DFT results

1. surface dissociation step CH3C* + * → CH2C* + H* on Al/Ru-terminated RuAl(110): optB88-vdW//rev-vdW-DF2 (remark: not checked against measurements) reaction energy (each species adsorbed separately) 0.17 eV
2. amorphous SiO2 with 1.4 × 10¹⁴ free OH groups/cm², etch step (*O)3Si(OH) + HF(g) + NH3(g) → (*O)2SiF(OH) + *OH + NH3(g) (HF breaking the Si-O back bond, with NH3 as the proton's relay), at the Si that starts bonded to O at 1.62, O at 1.63, O at 1.65 and O at 1.66 Å, whose 1.66 Å bond breaks, 1.45 nm² cell: HSE06-D3(BJ)//r2SCAN+rVV10 (remark: not checked against measurements; one patch of a glass that a learned potential made; one site of one small amorphous model; other bonds change too; the surface is metastable, as it has a lower form) reaction energy (from the separated reactants to the separated products) -2.00 eV, desorption energy of the gaseous product 0.77 eV
3. reaction Hf(N(CH3)2)2(NH3)(Cp)* → Hf(N(CH3)2)2(NH2)(Cp)* + H* on Hf/N-terminated HfN(100): rev-vdW-DF2 (remark: this method puts whole depositions too far uphill) reaction energy (each species adsorbed separately) -1.52 eV
4. CH3CCHC(CH2)O(a) → CH2C(O)CHC(a) + CH3(a) at the Al-terminated Ni2Al3(10-11) surface: r2SCAN+rVV10//rev-vdW-DF2 (remark: not checked against measurements) reaction energy (each species adsorbed separately) -0.98 eV
5. the reaction cyclo[C(O)CCH2CHCCCH2CH2]* → cyclo[CCCH2CH2CCCH2CH]* + O* on Ir(100): r2SCAN+rVV10//rev-vdW-DF2 (remark: not checked against measurements) reaction energy (each species adsorbed separately) 0.15 eV
6. reaction Ti(CH3NCH2)(N(CH3)2)2(Cp)* → Ti(N(CH3)2)2(Cp)* + CH3NCH2* on Si-terminated TiSi(210) (axes b < c < a): rev-vdW-DF2 (remark: this method puts whole depositions too far uphill) reaction energy (each species adsorbed separately) -1.40 eV
7. H-covered 2×2 In0.5Ga0.5P(001) surface, reaction SiH4(g) + H* → SiH3* + H2(g) (exchange with a surface group; the molecule's H atom bonds to the surface group's H atom, and the rest of the molecule stays on the surface) at a surface P atom, one H on each dimer, 1.28 nm² cell: r2SCAN+rVV10 (remark: not checked against measurements; one random arrangement of the alloy) reaction energy (from the separated reactants to the separated products) -0.17 eV, reaction energy (from the separated reactants to the separated products, at the best site found) -0.33 eV, reaction energy (from the separated reactants to the adsorbed products, before desorption) -0.20 eV, desorption energy of the gaseous product 0.03 eV
8. silicon-rich hydrogenated amorphous silicon nitride (SiN:H) with 13% H (modelled as Si52N56H16), reaction Si-Si + HCl → Si-Cl + H-Si of one molecule with one Si-Si bond, lowest found in a search over such bonds: rev-vdW-DF2 on r2SCAN+rVV10 geometries (remark: the same calculation in r2SCAN+rVV10 missed its lab check on reaction energies; the glass is a bond-switching model) reaction energy (from the free gas and the empty glass, negative if favourable) -0.77 eV